Formula	Space group	Theory	Remark	E_f [eV atom⁻¹]
Ni₂PtAl₃	P3m1	mBEEF	-	-0.4
Mo4Al3	Fmmm	DFT-HSE06	-	-0.1
NpNi₂Si₂	I4/mmm	DFT-PBEsol	-	-0.5
Ti3HfCN3	P4/mmm	vdW-DF2	-	-1.7
LaScO₃	Imma	DFT-PBEsol	-	-3.6
Ba₃CaGe₂O₈	P3̄m1	DFT (LDA)	doubtful: it includes the strain energy of another functional's geometry	-2.8
Pb₃Zn₂SeTe₄	R3m	PET-OMat-S (machine-learned potential)	-	-0.3
W₆TeS₃	Amm2	DFT-HSE06	doubtful: it includes the strain energy of another functional's geometry	0.1